Within DFT (PBEsol), the (010) surface of V3W3Cr2 (space group Immm) (4.3 Å film) is found to have a surface energy σ of 3.28 J/m².
Within DFT (PBEsol), a (100) slab of TaCo₄Ga₃ (space group I4/mmm) (10.2 Å film) is found to have a WF of 4.78 eV.
CoI₃ (space group R3̄) was studied in r2SCAN+rVV10, where its cell parameter a equals 6.641 Å, its length of lattice vector c equals 19.47 Å, its density ρ equals 5.890 g/cm^3, its mean nearest-neighbour (NN) spacing equals 2.591 Å and its mean interlayer distance equals 6.489 Å.
Within r2SCAN+SOC, Ta2Nb3C2N3 (space group P3m1) is found to have a DOS within ~0.4 eV of E_F of 0.431 states/eV per atom.
Within hybrid DFT (HSE06), rhombohedral barium titanate is found to have a theoretical largest E_g near the Fermi energy of 4.113 eV and a theoretical gap between the highest occupied and lowest unoccupied levels of 4.113 eV. Experimentally, BaTiO3 (P4mm) has a band gap of 3.4 eV (bulk).
FeRuAl6 (space group Pmn21) was studied in DFT (r2SCAN), where its median ħω of optical transitions equals 2.893 eV and its enthalpy of mixing ΔH_mix from the P42/mnm end members FeAl₃ and RuAl₃ equals 5.918 meV/atom.
Within hybrid DFT (HSE06), Sr₄CaTe₅ (space group I4/mmm) is found to have a theoretical direct band gap of 2.493 eV.
A neutral Ge vacancy in natisite-type Na₂TiGeO₅ (36-atom cell) was studied in DFT (PBEsol), where its total magnetization of the cell equals 4 μB and its highest spin moment of any atom equals 0.731 μB.
Within DFT (PBEsol), a neutral F vacancy (site 2 of 3) in FrAgF₅ (space group C2/m) (28-atom cell) (remark: doubtful) is found to have a DOS within ~0.4 eV of E_F of 0.284 states/eV per atom.
Within DFT (r2SCAN), a (110) film of Co4Cu (about 12 Å thick ({210} on the underlying cubic axes), with Ni for the outermost Co) is found to have a theoretical energy gap of 0.00 eV.
A 2D slab of Hf₂Zr₂TiSe₁₀ (space group Cm) (2 layers) was studied in rVV10, where its electron affinity equals 5.42 eV.
An Ag-on-Cu substitution in Cu₂NiAsS₄ (space group I4̄2m) (1 in 8) was studied in SG4, where its DOS within ~0.4 eV of E_F equals 0.572 states/eV per atom.
Within DFT (r2SCAN), As substituting for Ge (4-fold site) in Ca2Ir4InGe3 (space group P-4m2) (16.7% As) is found to have a cell parameter a of 4.218 Å, a length of lattice vector c of 10.52 Å, an average distance from the impurity site to the 4 nearest atoms of 2.579 Å and a volumetric strain based on volume per atom of 0.149 %.
Within HSE12s, Cs2Ag2CrTe4 (space group C2/m) is found to have a net magnetization of 0.28 μB per atom.
Within DFT (r2SCAN), a neutral Ta vacancy (site 2 of 2) in Ta₂WMoN₄ (space group P2/m) (32-atom cell, from the pure elements) is found to have a formation energy E_f of 1.92 eV.
Within DFT (r2SCAN), a (110) thin film of CaPtZn₃ (about 10 Å thick ({112} on the underlying tetragonal axes), with La for the outermost Ca) is found to have a WF of 3.22 eV.
Si substituting for Ga (site 6 of 8) in Ga4P3As (space group R3m) (1 in 24) was studied in mBEEF (remark: doubtful: it includes the strain energy of another functional's geometry), where its substitution energy E_sub equals 1.77 eV.
Within r2SCAN+SOC, Pb substituting for Si (next to 4 C) in Sn2Si3C2Ge3 (space group I-4m2) (1 in 15) (remark: doubtful: it includes the strain energy of another functional's geometry) is found to have a substitution energy E_sub of 0.33 eV.
Within DFT (r2SCAN), a neutral Au-on-Mg antisite in Ca₃Mg₂Au₃ (space group P6₃/mcm) (32-atom cell) is found to have a mean outward relaxation of the nearest neighbours around the defect of 0.081 Å and a maximum atomic displacement in the host lattice of 0.148 Å.
A (110) slab of BaAg₃Sb₂ (space group C2/m) (13.2 Å film) was studied in PET-OMAD-S (machine-learned potential), where its surface energy σ equals 0.61 J/m².
Within TASK, a (101̄0) slab of ScAgSn (space group P6₃mc) (11.8 Å film) is found to have a WF of 4.14 eV.
A neutral W vacancy (next to 4 Mo, 2 Ta and 2 W) in Ta₄W₃Mo₄ (space group C2/m) (44-atom cell) was studied in rev-vdW-DF2, where its DOS within ~0.4 eV of E_F equals 0.644 states/eV per atom.
Within DFT (PBEsol), a (010) slab of BiMnSe₃ (space group P2₁/m) (12.7 Å film) is found to have a DOS within ~0.2 eV of E_F of 0.442 states/eV per atom, a DOS spin polarization near E_F of -9.24 % and a highest spin moment of any atom of 2.996 μB.
Within PBE0, a Ge-on-O substitution in 3R-copper indium oxide (1 in 26) is found to have a theoretical largest E_g near the Fermi energy of 2.065 eV, a theoretical gap between the highest occupied and lowest unoccupied levels of 2.065 eV, a total magnetization of the cell of 2 μB and a highest spin moment of any atom of 0.526 μB.
Within DFT (r2SCAN), a neutral N vacancy (next to 3 Hf and 3 Ti) in Hf6TiC5N2 (space group Cm) (42-atom cell) (remark: doubtful: the average over energy may be far from the value at the Fermi level itself, and can even change the other way) is found to have a DOS within ~0.4 eV of E_F of 0.164 states/eV per atom.
MgRuGa (space group Amm2) was studied in hybrid DFT (HSE06), where its DOS within ~0.2 eV of E_F equals 0.262 states/eV per atom.
A Si-on-P substitution (site 1 of 2) in Al₂PAs (space group R3) (1 in 8) was studied in hybrid DFT (HSE06), where its theoretical largest E_g near the Fermi energy equals 0.844 eV and its theoretical gap between the highest occupied and lowest unoccupied levels equals 0.000 eV.
Within r2SCAN+D4, a neutral Ba vacancy in BaAu2GaSi (space group P4/nmm) (30-atom cell, from the pure elements) (remark: doubtful: it includes the strain energy of another functional's geometry) is found to have a formation energy E_f of 3.83 eV.
Within DFT (PBEsol), dititanium carbide (Ti₂C) (space group Pnma) is found to have a volume per atom of 12.9 Å³ per atom.
Within r2SCAN+D3(BJ)-ATM, a (112̄0) slab of In₅N₃P₂ (space group R3m) (5.6 Å film) is found to have a surface energy σ of 0.96 J/m².
Sr3Ag11 (space group C2/m) was studied in HISS, where its DOS within ~0.4 eV of E_F equals 0.284 states/eV per atom.
A Se-on-Ge substitution (6-fold site) in titanite-type CaGe₂O₅ (space group C2/c) (1 in 8) was studied in PBEsol+D3 (remark: doubtful: it includes the strain energy of another functional's geometry), where its substitution energy E_sub equals 4.38 eV.